Simulation summary

| Compound | System | Functional | Singlet–triplet gap (ET − ES) [kJ mol⁻¹] |
|---|---|---|---|
| gaseous Ta(SiH3)(CO)4 | - | ωB97M-V//ωB97X-D3(BJ) | 28.2 |
| gaseous Mo(OC6H5)(N(CH3)2)3 | - | r2SCAN-D4//ωB97X-D3(BJ) | 12.5 |
| gaseous RuO(CH2CHCHCH2)(CO)2 | - | ωB97M-V//ωB97X-D3(BJ) | 9.6 |
| gaseous IrO(hfac)(CO)2 | hfac: hexafluoroacetylacetonate | PW6B95-D3(BJ)//ωB97X-D3(BJ) | 42.2 |
| gaseous Mo(CH3CH(CH3)O)(N(CH3)2)3 | - | PW6B95-D3(BJ)//ωB97X-D3(BJ) | 36.0 |